First-principles data

We ran DFT (r2SCAN) on RaPbW2O8 (C2) and found that its theoretical band gap is 4.28 eV.
When CaYPS (P4/mmm) is calculated with GW (G0W0 from r2SCAN), the theoretical band gap is 0.69 eV.